Within rev-vdW-DF2, YRh3Bi2 (P6/mmm) is found to have a net magnetization of 0.00 μB/atom.

Within Boltzmann equation in r²SCAN, MoBO3 (R-3c) (temperature: 300, grain: 1000) (remark: without scattering by spins) is found to have an orientation-averaged phonon thermal conductivity at 300 K from r²SCAN Boltzmann transport calculations of 32.97 W/mK, a κ_lat along the lowest-conductivity axis (T = 300 K, BTE, r²SCAN) of 30.60 W/mK, a max-to-min anisotropy ratio of the phonon thermal conductivity at 300 K from r²SCAN BTE calculations of 1.12 and a direction-averaged κL (r2SCAN, phonon BTE, 300 K, grain size 1000 nm) of 28.98 W/mK.